formula & system & functional & remark & result \\
\hline
ferroelectric orthorhombic (Pca2_1) Hf$_{0.5}$Zr$_{0.5}$O$_{2}$(111) sandwiched between short-circuited Ir(111) electrodes & 6 cation planes thick, ordered alloy, fcc Ir strained to fit the film, abrupt single-domain model, polarization counted from cubic fluorite, with 1/2 O removed and 1/2 F added for each outermost cation at its top interface, polarized away from the top interface & r²SCAN+rVV10 & not checked against measurements; includes any change in the interface's reconstruction & energy change from the stoichiometric interface (relative to O2 and F2 at 0 K, uncorrected) -0.62 eV per O replaced \\
a shorted capacitor of polar (Pca21) HfO2 (001) between Ti-ended TiN(111) electrodes & 8 cation planes thick, rock-salt TiN strained to fit the film, abrupt single-domain model, polarization counted from cubic fluorite, with 1/2 O removed and 1/2 N added for each outermost cation at its top interface, polarized toward the top interface & LDA on r²SCAN+rVV10 geometries & not checked against measurements; includes any change in the interface's reconstruction & energy change from the stoichiometric interface (relative to O2 and N2 at 0 K, uncorrected) 1.62 eV per O replaced \\